Relaxed structures from a DFT study of the aqueous oxidation of the Si-H bond of Si-H on the dimer of a nine-atom cage cut from Si(100) and capped with H (a cluster model of silicon) by H2SO5; 3 further explicit waters, its parts already together, one-step oxidation

They can include metastable forms and fragments. Learned potentials proposed many of the starting structures.

The reactants' complex (22 H, 8 O, 1 S and 9 Si atoms, singlet), relaxed in B3LYP-D4 in a continuum of water:
40
pbc="F F F"
Si -0.069 -0.633 -4.2
Si 0.697 -1.196 -2.044
Si 1.424 0.773 -0.995
Si -0.595 1.96 -0.799
Si -0.886 2.895 -2.941
Si -1.717 1.047 -4.128
Si -3.446 0.427 -2.664
Si -2.284 0.305 -0.619
H -3.163 0.454 0.57
Si -1.182 -1.77 -0.759
O 2.06 1.349 3.014
O 0.848 2.102 2.848
S -0.469 1.147 3.219
O -1.523 2.108 3.02
O -0.262 0.702 4.587
O -0.434 0.056 2.247
O 1.461 -1.463 5.163
O 0.898 -2.164 2.772
O 2.916 -2.387 1.217
H 1.075 -0.162 -5.031
H -0.628 -1.849 -4.855
H 1.738 -2.26 -2.12
H 2.055 0.456 0.318
H 2.427 1.52 -1.801
H -0.604 2.973 0.286
H 0.385 3.44 -3.492
H -1.898 3.987 -2.938
H -2.179 1.372 -5.508
H -4.49 1.491 -2.659
H -4.1 -0.862 -3.021
H -0.794 -2.337 0.557
H -2.033 -2.771 -1.46
H 2.252 1.059 2.098
H 3.207 -1.515 0.902
H 0.938 -0.632 5.126
H 2.38 -1.183 5.296
H 1.221 -1.972 3.732
H 0.373 -1.349 2.506
H 2.693 -2.882 0.412
H 1.708 -2.24 2.143

The products' complex (22 H, 8 O, 1 S and 9 Si atoms, singlet), relaxed in B3LYP-D4 in a continuum of water:
40
pbc="F F F"
Si -1.869 -3.703 -1.844
Si -0.857 -3.842 0.276
Si -2.318 -2.99 1.908
Si -2.479 -0.744 1.227
Si -3.976 -0.743 -0.589
Si -2.586 -1.513 -2.321
Si -0.774 -0.037 -2.071
Si -0.376 -0.302 0.227
H 3.024 2.333 -0.978
Si 0.886 -2.272 0.459
O 2.833 3.344 -0.962
O 0.534 0.412 3.184
S 1.258 1.182 2.191
O 2.541 0.595 1.811
O 0.362 1.12 0.846
O 1.338 2.609 2.474
O 3.472 4.023 1.424
O 3.216 0.812 -0.864
O 0.284 3.539 -0.678
H -3.038 -4.625 -1.893
H -0.899 -4.141 -2.886
H -0.41 -5.238 0.541
H -3.644 -3.664 1.938
H -1.695 -3.108 3.255
H -2.823 0.216 2.308
H -4.455 0.632 -0.901
H -5.159 -1.612 -0.347
H -3.208 -1.448 -3.673
H 0.418 -0.376 -2.89
H -1.196 1.358 -2.381
H 1.934 -2.395 -0.587
H 1.514 -2.396 1.799
H 0.139 2.754 -0.112
H 1.814 3.445 -0.941
H 3.373 4.97 1.61
H 2.731 3.579 1.899
H 4.129 0.533 -1.035
H 3.06 0.638 0.093
H 3.148 3.674 -0.039
H -0.246 3.379 -1.475
